DFT results

InN (indium nitride), interstitial platinum atom; r2SCAN; QTAIM charge of the Pt atom with the defect in the +2 charge state: 0.15 e; QTAIM charge of the Pt atom with the defect in the +1 charge state: -0.13 e
luzonite-type AlGa₃As₄, substitutional platinum impurity at the aluminum site, ordered alloy; r2SCAN (remark: this charge state isn't settled); QTAIM charge of the Pt atom with the defect in the +1 charge state: -0.32 e; QTAIM charge of the Pt atom with the defect in the 0 charge state: -0.34 e; QTAIM charge of the Pt atom with the defect in the -1 charge state: -0.42 e
Pb₂ZrTiO₆ (PZT 50/50) (No. 160), substitutional platinum impurity at the titanium site; r2SCAN; QTAIM charge of the Pt atom with the defect in the 0 charge state: 1.70 e; QTAIM charge of the Pt atom with the defect in the -2 charge state: 0.88 e
In3AlAs4 (P-43m), Pt on Al's site, an ordered alloy; r2SCAN+rVV10 (remark: this charge state isn't settled); QTAIM charge of the Pt atom with the defect in the +1 charge state: -0.32 e; QTAIM charge of the Pt atom with the defect in the 0 charge state: -0.32 e; QTAIM charge of the Pt atom with the defect in the -1 charge state: -0.39 e